First-principles data

compound	system	functional	quadrupolar coupling constant CQ of ¹¹⁵In [MHz]	site spin magnetisation (Voronoi-cell integration) [electrons]
c-In₂O₃	defect pair of a Ga substitutional on In and a Ga substitutional on In, charge +1, spin 1/2, on the In site with 6 O at a mean 2.18 Å and the In site with 6 O at a mean 2.19 Å, about C1 symmetry, nucleus: In with 6 O at 2.13 to 2.21 Å, 2.19 Å from the atom with the most spin	DD-PBE0 on HSE06 geometries	-93.5	-0.008